Computed values

According to r²SCAN+rVV10, a shorted capacitor of polar (Pca21) Hf0.5Zr0.5O2 (001) between Mo(110) electrodes (8 cation planes thick, ordered alloy, bcc Mo strained to fit the film, abrupt single-domain model, polarization counted from cubic fluorite, with Hf in place of all the outermost cations at its top interface, polarized away from the top interface, at the interface that the polarization points toward) (remark: not checked against measurements) has a surface density of contacts between the film's O and the electrode's Mo of 11.4 per nm², a smallest interatomic separation between film-side O and electrode-side Mo of 2.12 Å, a mean separation of film O and electrode Mo atoms in contact across the interface of 2.18 Å, a surface density of contacts between the film's Hf and the electrode's Mo of 13.9 per nm², a smallest interatomic separation between film-side Hf and electrode-side Mo of 2.80 Å and a mean separation of film Hf and electrode Mo atoms in contact across the interface of 3.26 Å. At the r²SCAN+rVV10 level, substrate-free 1L-GaS with one adsorbed In atom (remark: such values missed their lab check) shows a (+1/0) thermodynamic transition level above the valence band edge of 2.20 eV, a (+1/0) thermodynamic transition level below the conduction band edge of 0.61 eV, a (+1/0) charge transition level relative to the vacuum level of -4.29 eV, a (0/-1) thermodynamic transition level above the valence band edge of 2.44 eV, a (0/-1) thermodynamic transition level below the conduction band edge of 0.36 eV and a (0/-1) charge transition level relative to the vacuum level of -4.05 eV. According to DFT-r2SCAN, vanadium (V, which isn't a vacancy) on Hf's site in HfSiO4 [I41/amd] (in its lowest form at each charge) (remark: the supercell may bias an open shell's anisotropy; not checked against measurements) has a lowest principal value of the elastic dipole tensor for q = -1, EF = E_VBM (positive = expansive) of -5.8 eV, an intermediate principal value of the force dipole tensor (elastic dipole, positive for dilation of the crystal) in the -1 charge state, EF at the valence band top of -3.3 eV and an elastic dipole tensor, max. principal value (q = -1, EF at VBM, > 0 for expansion) of 1.6 eV. According to r²SCAN+rVV10//rev-vdW-DF2, CH3OH* → CH2OH* + H* on Ir(211) precovered with 9.1 CO/nm² (slab cell with a surface area of 1.09 nm²) (remark: not checked against measurements; the layer rearranges into a higher form than its reference, and a lower one may exist) has a surface reaction energy ΔE, each adsorbate in its own cell of 0.17 eV.